Simulation summary

* gas-phase dissociative electron attachment e⁻ + SnMe3(SiCl3) → SnMe3⁻ + SiCl3: ωB97M-V//ωB97X-D3(BJ) (remark: not checked against measurements) 0 K thermochemical threshold energy 1.49 eV
* shorted SrRuO3(001)/PbTiO3(001)/SrRuO3(001) MFM stack (tetragonal P4mm ferroelectric, SrO electrode termination), 17 cation planes thick, ending in TiO2, cubic perovskite SrRuO3 strained to fit the film, abrupt single-domain model, with Sn in place of all the outermost cations at its top interface: PBEsol on r2SCAN+rVV10 geometries (remark: not checked against measurements) energy difference between the two polarisation directions (upward minus downward) 0.37 J/m2
* the gas-phase dissociation POBr⁺ → PBr⁺ + O: ωB97M-V//ωB97X-D3(BJ) (remark: not checked against measurements) reaction energy for dissociation at 0 K 4.71 eV
* clean amorphous InGaZnO4 surface, O atom (in C6H15O3Si; bonded to C and Si; one of 2 alike) of reacted Si(OEt)4 (split into C6H15O3Si (on O and Zn) and C2H5O (on Zn)), coverage 0.86 per nm²: PBEsol ΔSCF on r2SCAN+rVV10 geometries (remark: not checked against measurements; one small patch, and a learned potential made the glass; other products may be lower) O 1s binding energy shift vs. O bound to C and Si in gaseous Si(OEt)4 0.66 eV
* CH3N(CH)CH2(ads) → CH3N(CH)CH(ads) + H(ads) on IrAl(110) with mixed Al/Ir termination: rev-vdW-DF2 (remark: this method missed its lab check) activation energy from the adsorbed reactant 0.89 eV
* Ta(HBr)(NH2)Br3* dissociation into Ta(NH2)Br3* + HBr* on the nitrogen-terminated (10-11) surface of ε-TaN: optB88-vdW//rev-vdW-DF2 (remark: the same calculation in rev-vdW-DF2 missed its lab check; no saddle was found on the path) maximum energy along the proposed reaction path, relative to the adsorbed reactant 0.07 eV
* NH3-assisted Si(OH)3-N(SiH3)2 + H2O reaction (aqueous Si–N cleavage, silicon nitride cluster model), 3 further explicit waters, etchant at 1 mol/L, associative path: PBE0-D3(BJ)/SMD//B3LYP-D4 (remark: this method missed its lab check) G(reactant complex) − G(separated reactants) at 25 °C 2.5 kJ mol⁻¹, ΔG‡(TS1) vs. separated reactants (Si–O formation + H transfer, 25 °C) 56.7 kJ mol⁻¹, Gibbs energy of the addition intermediate at 25 °C measured from the isolated reactants 47.5 kJ mol⁻¹, free energy of the second transition state (Si–N bond breaking and hydrogen transfer) with respect to the isolated reactants at 25 °C 70.4 kJ mol⁻¹, ΔGPC relative to isolated reactants (T = 25 °C) -8.9 kJ mol⁻¹
* HfCl4 on the TiN(111) surface with a full monolayer of F substituting for the next N layer, coverage 1.08 per nm², intact: rev-vdW-DF2 (remark: not checked against measurements; an idealized termination; at best metastable, as a reacted form is lower in r2SCAN+rVV10) adsorption energy, negative when adsorption is favourable -0.35 eV